Calculated properties

Q: What does r²SCAN give for Ca4PCl5 (C2/m)?
A: The lattice constant a is 17.50 Å, the lattice constant b is 4.102 Å, the lattice constant c is 7.983 Å, the density is 2.225 g/cm³, the mean distance to the nearest neighbour is 2.786 Å and the β of the conventional cell is 106.3 °.

Q: What does HSE06 give for Tl2LaAcSe4 (P2/m, No. 10)?
A: The lattice constant a is 7.774 Å, the lattice constant b is 4.487 Å, the lattice constant c is 8.123 Å, the density is 6.743 g/cm³, the mean distance to the nearest neighbour is 3.135 Å and the β of the conventional cell is 108.6 °.

Q: What does r²SCAN give for zinc-blende AlAs (F-43m)?
A: The lattice constant a is 5.678 Å, the density is 3.697 g/cm³, the mean distance to the nearest neighbour is 2.459 Å and the mean distance from As to its 4 nearest neighbours is 2.459 Å.
Experiment gives it a = 5.661 Å (zincblende, 298 K) and a density of 3.729 g/cm³ (300 K).

Task: estimate the r²SCAN result for Li5PS (P4/mmm, No. 123).
Answer: lattice constant a 4.065 Å, lattice constant c 5.986 Å, density 1.641 g/cm³ and mean distance to the nearest neighbour 2.496 Å